Computed values

At the r2SCAN meta-GGA level, an O atom (bonded to 1 In and 2 Ga; 2.88 Å from the defect) at interstitial H (charge -1; as H on metal; nearest metals Ga at 1.5 Å, In at 3.0 Å, In at 3.0 Å, Ga at 3.1 Å and Ga at 3.2 Å) in amorphous In-Ga oxide (In:Ga = 1:2) (remark: such values missed their lab check; a learned potential made the glass; usually not the lowest form at this charge) shows a ¹⁷O QCC (C_Q) of 4.82 MHz and a η (EFG) of 0.27.
According to r2SCAN meta-GGA, an O atom (bonded to 2 In, 1 Ga and 1 Zn at 1.93 to 2.37 Å) in non-crystalline In–Ga–Zn oxide with [In]:[Ga]:[Zn] = 5:1:3 (defect-free, melt-quenched sample 4) (remark: such values missed their lab check; a learned potential made the glass) has a ¹⁷O QCC (C_Q) of -2.06 MHz and a η (EFG) of 0.23.
According to LAK on r2SCAN geometries, an O atom (bonded to 1 In and 2 Ga; 2.83 Å from the defect) at interstitial H (charge +1; as a hydroxyl; nearest metals In at 2.6 Å, In at 2.6 Å, In at 2.9 Å, In at 3.2 Å and Ga at 3.4 Å) in amorphous In-Ga mixed oxide with a molar In-to-Ga ratio of 2:1 (remark: such values missed their lab check; a learned potential made the glass) has a ¹⁷O QCC (C_Q) of 5.52 MHz.
According to LAK on r2SCAN geometries, an O atom (bonded to 1 In and 2 Ga; 2.28 Å from the defect) at an O vacancy holding two H (charge +2; as one H on metal and a hydroxyl; the missing O was bonded to 1 In, 1 Ga and 2 Zn; nearest metals Ga at 1.8 Å, In at 2.1 Å, Zn at 2.4 Å, Zn at 2.5 Å and In at 3.5 Å) in a-InGaZnO₄ cooled at a rate of 270 × 10¹² K/s (remark: such values missed their lab check; a learned potential made the glass; the sign means little, as η is near 1) has a ¹⁷O QCC (C_Q) of 3.23 MHz.
According to r2SCAN meta-GGA, an O atom (bonded to 2 In and 1 Ga; 2.90 Å from the defect) at interstitial H (charge +1; as a hydroxyl; nearest metals Ga at 2.3 Å, In at 2.6 Å, In at 2.8 Å, In at 3.0 Å and In at 3.0 Å) in amorphous In-Ga mixed oxide with a molar In-to-Ga ratio of 3:1 (remark: such values missed their lab check; a learned potential made the glass) has a ¹⁷O QCC (C_Q) of 4.97 MHz and a η (EFG) of 0.25.
At the r2SCAN meta-GGA level, an O atom (bonded to 2 In and 1 Ga; 2.54 Å from the defect) at interstitial H (charge -1; as H on metal; nearest metals In at 1.8 Å, In at 2.1 Å, Ga at 3.3 Å, Zn at 3.4 Å and In at 3.6 Å) in non-crystalline In–Ga–Zn oxide with [In]:[Ga]:[Zn] = 2:2:1 (remark: such values missed their lab check; a learned potential made the glass; usually not the lowest form at this charge) shows a ¹⁷O QCC (C_Q) of 5.29 MHz and a η (EFG) of 0.10.
According to r2SCAN meta-GGA, an O atom (bonded to 2 In and 1 Ga; 3.13 Å from the defect) at an O vacancy holding one H (charge +1; as H on metal; the missing O was bonded to 3 In; nearest metals In at 2.0 Å, In at 2.0 Å, In at 2.2 Å, Ga at 3.5 Å and Zn at 3.7 Å) in non-crystalline In–Ga–Zn oxide with [In]:[Ga]:[Zn] = 3:1:2 (remark: such values missed their lab check; a learned potential made the glass) has a ¹⁷O QCC (C_Q) of 5.20 MHz and a η (EFG) of 0.31.
At the r2SCAN meta-GGA level, an O atom (of a hydroxyl; neighbours Ga at 1.98 Å (which has 5 O), In at 2.29 Å (5 O), In at 2.57 Å (4 O); H at 0.976 Å; 0.98 Å from the defect) at interstitial H (charge -1; as a hydroxyl; nearest metals Ga at 2.6 Å, Ga at 2.6 Å, In at 2.8 Å, Ga at 3.1 Å and Ga at 3.1 Å) in amorphous In-Ga mixed oxide with a molar In-to-Ga ratio of 1:5 (remark: such values missed their lab check; a learned potential made the glass; metals trap two of the electrons, and in HSE06 such forms are almost never as stable as charge +1) shows a ¹⁷O QCC (C_Q) of -5.71 MHz and a η (EFG) of 0.66.
According to r2SCAN with semicore states, an O atom (bonded to 3 In and 1 Zn at 1.97 to 2.22 Å) in non-crystalline In–Ga–Zn oxide with [In]:[Ga]:[Zn] = 1:1:2 (defect-free, melt-quenched sample 4) (remark: such values missed their lab check; a learned potential made the glass) has a ¹⁷O QCC (C_Q) of -2.96 MHz.
At the LAK on r2SCAN geometries level, an O atom (bonded to 3 In; to 4 In without the defect; 2.37 Å from the defect) at an O vacancy holding one H (charge +1; as H on metal; the missing O was bonded to 2 In and 1 Zn; nearest metals In at 1.9 Å, Zn at 2.3 Å, In at 2.6 Å, Ga at 2.9 Å and Ga at 3.3 Å) in non-crystalline In–Ga–Zn oxide with [In]:[Ga]:[Zn] = 3:2:1 (remark: such values missed their lab check; a learned potential made the glass; includes a lasting rearrangement of the glass) shows a ¹⁷O QCC (C_Q) of 4.03 MHz.
At the r2SCAN meta-GGA level, an O atom (bonded to 3 Ga at 1.82 to 2.05 Å) in amorphous In-Ga mixed oxide with a molar In-to-Ga ratio of 1:1 (defect-free, melt-quenched sample 3) (remark: such values missed their lab check; a learned potential made the glass) shows a ¹⁷O QCC (C_Q) of 4.56 MHz and a η (EFG) of 0.65.
At the r2SCAN meta-GGA level, an O atom (bonded to 1 Ga and 3 Zn; 3.64 Å from the defect) at interstitial H (charge +1; as a hydroxyl; nearest metals Zn at 2.5 Å, Zn at 2.5 Å, Zn at 2.5 Å, Zn at 2.9 Å and Ga at 2.9 Å) in amorphous Ga-Zn mixed oxide with a molar Ga-to-Zn ratio of 1:2 (remark: such values missed their lab check; a learned potential made the glass) shows a ¹⁷O QCC (C_Q) of 1.65 MHz and a η (EFG) of 0.51.
At the HSE06 on r2SCAN geometries level, an O atom (bonded to 2 Ga and 1 Zn; 2.87 Å from the defect) at an O vacancy holding one H (charge +1; as H on metal; the missing O was bonded to 1 In, 1 Ga and 2 Zn; nearest metals Ga at 1.7 Å, Zn at 2.1 Å, Zn at 2.3 Å, In at 2.8 Å and Ga at 3.5 Å) in amorphous In-Ga-Zn oxide (In:Ga:Zn = 1:3:2) (remark: such values missed their lab check; a learned potential made the glass) shows a ¹⁷O QCC (C_Q) of 4.28 MHz.
At the LAK on r2SCAN geometries level, an O atom (neighbours Zn at 1.97 Å (which has 4 O), Zn at 2.04 Å (4 O), In at 2.13 Å (4 O), In at 2.27 Å (6 O); 2.62 Å from the defect) at an O vacancy holding one H (charge +1; as H on metal; the missing O was bonded to 1 In, 1 Ga and 1 Zn; nearest metals Ga at 1.8 Å, In at 2.0 Å, Zn at 2.8 Å, In at 3.4 Å and Zn at 3.7 Å) in non-crystalline In–Ga–Zn oxide with [In]:[Ga]:[Zn] = 5:1:6 (remark: such values missed their lab check; a learned potential made the glass) shows a ¹⁷O QCC (C_Q) of 2.51 MHz and a η (EFG) of 0.70.
At the HSE06 on r2SCAN geometries level, an O atom (bonded to 2 In and 1 Zn at 1.92 to 2.06 Å) in non-crystalline In–Ga–Zn oxide with [In]:[Ga]:[Zn] = 2:1:3 (defect-free, melt-quenched sample 1) (remark: such values missed their lab check; a learned potential made the glass) shows a ¹⁷O QCC (C_Q) of 5.37 MHz.
According to HSE06 on r2SCAN geometries, an O atom (bonded to 2 In and 1 Ga; 2.65 Å from the defect) at an O vacancy (charge +2; the missing O was bonded to 3 In; nearest metals In at 2.6 Å, In at 2.6 Å, In at 2.7 Å, In at 3.1 Å and In at 3.5 Å) in amorphous In-Ga-Zn oxide (In:Ga:Zn = 3:1:1) (remark: such values missed their lab check; a learned potential made the glass) has a ¹⁷O QCC (C_Q) of 4.95 MHz.
At the LAK on r2SCAN geometries level, an O atom (bonded to 3 In at 2.08 to 2.16 Å) in amorphous In-Ga-Zn oxide (In:Ga:Zn = 10:1:1) (defect-free, quenched sample 2) (remark: such values missed their lab check; a learned potential made the glass) shows a ¹⁷O QCC (C_Q) of 4.69 MHz.
According to LAK on r2SCAN geometries, an O atom (neighbours Ga at 1.82 Å (which has 4 O), Zn at 1.88 Å (4 O), Zn at 2.01 Å (4 O), Ga at 2.22 Å (5 O); 3.53 Å from the defect) at an O vacancy (charge +2; the missing O was bonded to 2 In and 2 Zn; nearest metals Zn at 1.8 Å, Zn at 2.1 Å, In at 2.3 Å, In at 2.7 Å and Ga at 3.3 Å) in amorphous In-Ga-Zn oxide (In:Ga:Zn = 2:1:1) (remark: such values missed their lab check; a learned potential made the glass; includes a lasting rearrangement of the glass; the sign means little, as η is near 1) has a ¹⁷O QCC (C_Q) of -2.14 MHz and a η (EFG) of 0.96.
According to HSE06 on r2SCAN geometries, an O atom (bonded to 3 In and 1 Zn; 3.03 Å from the defect) at an O vacancy holding one H (charge -1; as H on metal; the missing O was bonded to 2 In and 2 Ga; nearest metals In at 1.5 Å, Zn at 1.7 Å, In at 2.3 Å, Ga at 2.8 Å and Ga at 3.7 Å) in amorphous In-Ga-Zn oxide (In:Ga:Zn = 4:2:3) (remark: such values missed their lab check; a learned potential made the glass; metals trap two of the electrons, and in HSE06 such forms are almost never as stable as charge +1; the sign means little, as η is near 1) has a ¹⁷O QCC (C_Q) of -1.92 MHz.
At the r2SCAN meta-GGA level, an O atom (bonded to 1 In and 4 Zn; 2.92 Å from the defect) at an O vacancy holding one H (charge +1; as H on metal; the missing O was bonded to 2 In and 2 Zn; nearest metals Zn at 1.8 Å, In at 2.2 Å, In at 2.4 Å, Zn at 2.6 Å and Zn at 3.0 Å) in amorphous In-Zn mixed oxide with a molar In-to-Zn ratio of 1:3 (remark: such values missed their lab check; a learned potential made the glass) shows a ¹⁷O QCC (C_Q) of 2.29 MHz and a η (EFG) of 0.48.
At the LAK on r2SCAN geometries level, an O atom (bonded to 3 Ga; 3.70 Å from the defect) at an O vacancy (charge +2; the missing O was bonded to 3 Ga; nearest metals Ga at 2.0 Å, Ga at 2.1 Å, Ga at 2.7 Å, Ga at 3.0 Å and Ga at 3.0 Å) in amorphous Ga2O3 (remark: such values missed their lab check; a learned potential made the glass) shows a ¹⁷O QCC (C_Q) of 5.06 MHz.
According to r2SCAN meta-GGA, an O atom (bonded to 1 In and 3 Zn at 1.97 to 2.15 Å) in amorphous In-Ga-Zn oxide (In:Ga:Zn = 1:1:4) (defect-free, quenched sample 2) (remark: such values missed their lab check; a learned potential made the glass) has a ¹⁷O QCC (C_Q) of 2.26 MHz and a η (EFG) of 0.17.
At the r2SCAN meta-GGA level, an O atom (neighbours Zn at 1.93 Å (which has 5 O), Zn at 1.94 Å (3 O), Zn at 2.03 Å (5 O), In at 2.17 Å (6 O); 3.0 Å from the defect) at an O vacancy holding one H (charge -1; as H on metal; the missing O was bonded to 4 Zn; nearest metals Zn at 1.8 Å, Zn at 1.9 Å, Zn at 2.4 Å, Zn at 2.6 Å and Zn at 3.2 Å) in amorphous In-Zn mixed oxide with a molar In-to-Zn ratio of 1:5 (remark: such values missed their lab check; a learned potential made the glass; it may ionize in a larger cell; metals trap two of the electrons, and in HSE06 such forms are almost never as stable as charge +1) shows a ¹⁷O QCC (C_Q) of -1.71 MHz and a η (EFG) of 0.81.
According to r2SCAN meta-GGA, an O atom (bonded to 3 Ga; 2.83 Å from the defect) at an O vacancy holding one H (charge -1; as H on metal; the missing O was bonded to 1 In, 2 Ga and 1 Zn; nearest metals Zn at 1.5 Å, Ga at 1.8 Å, Ga at 2.1 Å, Zn at 2.6 Å and In at 3.6 Å) in non-crystalline In–Ga–Zn oxide with [In]:[Ga]:[Zn] = 2:3:1 (remark: such values missed their lab check; a learned potential made the glass; metals trap two of the electrons, and in HSE06 such forms are almost never as stable as charge +1) has a ¹⁷O QCC (C_Q) of 5.11 MHz and a η (EFG) of 0.78.